First-principles data

Formula	Case	Functional	Remark	Bader charge of the reacting Si atom at the transition state [e]	Bader charge of the reacting O atom at the transition state [e]	Bader charge of the reacting Hf atom at the transition state [e]	Bader charge of the reacting N atom at the transition state [e]
methyl-functionalized amorphous SiO2 (model of SiOCH) with 2.8 Si-CH3/nm² and 1.4 OH/nm²	reaction [C2H3O2]* + Hf(NMe2)4 → NMe2* + [C2H3O2]Hf(NMe2)3 (Hf(NMe2)4 = tetrakis(dimethylamido)hafnium) at a full inhibitor layer of acetic acid (bound by AcOH + OH* → C2H3O2* + H2O; 0.7 per nm²), lateral cell area: 1.45 nm²	r2SCAN+rVV10	an unconfirmed saddle; one patch of a glass that a learned potential made; the slab may have a lower form	3.31	-1.41	2.43	-1.26